Calculated properties

clean TiN (100) facet, reaction [CH3O3S]* + MoO2Cl2 → Cl* + [CH3O3S]MoO2Cl* at a full inhibitor layer of methanesulfonic acid (bound by MeSO3H → CH3SO3* + ½ H2; 5.6 per nm²), 1.78 nm² cell, gas at 10 Pa | transition-state theory on rev-vdW-DF2//r²SCAN+rVV10 (remark: not checked against measurements; from a constrained structure, not a true saddle; with estimated vibrations) | log10 of the reactive sticking probability at 400 °C: -38.9